First-principles data

Cleavage through a sheet of interstitial N in the (10-10) plane of AlN (aluminum nitride) in P63mc, no. 186 (wurtzite structure, 1.62 N per nm² or 1 per 4 primitive cells of the plane, neutral cell, cut between atomic planes 1.79 Å apart, with Al and N outermost on both sides) was studied in r2SCAN meta-GGA, where its maximum local magnetic moment at a rigid opening of 0.25 Å equals 0.45 μB, its maximum local magnetic moment at a rigid opening of 0.45 Å equals 0.45 μB, its maximum local magnetic moment at a rigid opening of 0.65 Å equals 0.45 μB, its maximum local magnetic moment at a rigid opening of 0.9 Å equals 0.45 μB, its maximum local magnetic moment at a rigid opening of 1.4 Å equals 0.44 μB and its maximum local magnetic moment at a rigid opening of 2.2 Å equals 0.44 μB.

A free-standing 2.96 nm thick (100) film of CoAl in Pm-3m (21 atomic layers, both faces Al-terminated) was studied in DFT (PBEsol), where its maximum atomic magnetic moment equals 0.51 μB, its lowest signed atom-resolved magnetic moment (positive along the largest moment) equals 0.00 μB and its signed sum of atomic magnetic moments in the 21-atom cell equals 1.42 μB.